DFT results

We ran r2SCAN+rVV10 on dicarbonyl(cyclopentadienyl)(ethyl)ruthenium adsorbed on a full inhibitor layer of bis(dimethylamino)dimethylsilane (bound by SiMe2(NMe2)2 → SiC4H12N* + C2H6N*; 1.1 per nm²), less one molecule per cell, on bare TiN(100) slab (1.78 nm² cell) and found that its shortest distance from the molecule's O to the surface's Ti is 2.28 Å, its height of the precursor's Ru above the undisturbed layer's top heavy atom is 1.4 Å and its net Bader charge of the adsorbed molecule is -0.45 e.